## Si0.5Ge0.5(100)-(2×1), with one F on each dimer atom, etch step (*GeF)(*Si)2SiF + F2(g) → (*GeF)(*Si)SiF2 + *SiF (F2 breaking the Si-Si back bond), at the Si that starts bonded to F at 1.59, Si at 2.35, Si at 2.35 and Ge at 2.47 Å, whose 2.35 Å bond breaks, 1.22 nm² cell
r2SCAN+rVV10 results
remark: one random arrangement of the alloy
length of the shorter of the two Si-F bonds formed, in the product: 1.58 angstrom
length of the new Si-F bond in the product, longer of two: 1.63 angstrom